Formula; System; Functional; Remark; two-body interaction energy at 1 Å separation [eV]; two-body interaction energy at 1.1 Å separation [eV]; two-body interaction energy at 1.2 Å separation [eV]; two-body interaction energy at 1.3 Å separation [eV]; two-body interaction energy at 1.4 Å separation [eV]; two-body interaction energy at 1.5 Å separation [eV]
isolated neutral Ca–Pb atom pair; ΔE = E_pair − ΣE_atom, lowest electronic state identified; scalar-relativistic r2SCAN; "not checked against measurements; lacks spin-orbit coupling, which matters here"; 192.7; 130.2; 89.13; 61.39; 42.39; 29.30